At the r2SCAN-D4//PBE0-D3(BJ) level, the gas-phase reaction SeMe(SiH3) → SeMe + SiH3 shows an enthalpy of bond dissociation at 298 K of 292.9 kJ mol⁻¹.

According to r2SCAN-D4//PBE0-D3(BJ), the gas-phase reaction TeMe(SiH3) → TeMe + SiH3 (remark: spin-orbit coupling is treated only roughly) has an enthalpy of bond dissociation at 298 K of 241.7 kJ mol⁻¹.